First-principles data

With DFT-r2SCAN, we obtain for the H interstitial (H_i) in hafnon (hafnium silicate) (total magnetic moment 0 μB for q = +1 and 1 μB for q = 0) (remark: one charge is never the lowest (negative U); from an extrapolated curve; such values missed their lab check) a relaxation energy (charge 0, from the geometry of charge +1) of 3.17 eV.

With DFT-r2SCAN, we obtain for Hf-site P (P_Hf) in monoclinic hafnia in P21/c (overall spin moment 0 μB when the defect charge is +1, 1 μB when it is 0, metastable arrangement when it is 0) (remark: one charge is never the lowest (negative U); from an extrapolated curve; such values missed their lab check) a relaxation energy (charge 0, from the geometry of charge +1) of 1.07 eV and a Huang Rhys factor (charge 0, from the geometry of charge +1) of 37.